DFT results

Q: What does rev-vdW-DF2 with HSE06 band edges give for Ge on Ga's site in beta-Ga2O3 in C2/m (on the 4i site with 4 O neighbours at a mean 1.85 Å, with the pure elements as reservoirs) (remark: not checked against measurements)?
A: The formation energy with Fermi level in mid gap is 0.12 eV and the most stable charge with Fermi level in mid gap is 1 e.

Task: estimate the DFT-HSE06 result for a zinc interstitial in gamma-InSe (chemical potentials referenced to the elemental phases) (remark: a lower state may be missing; not checked against measurements).
Answer: formation energy with Fermi level in mid gap 0.92 eV, most stable charge with Fermi level in mid gap 2 e, formation energy with Fermi level at valence band top (charge +2) -0.24 eV, formation energy with Fermi level at valence band top (charge +1) 0.69 eV and formation energy with Fermi level at valence band top (charge 0) 1.74 eV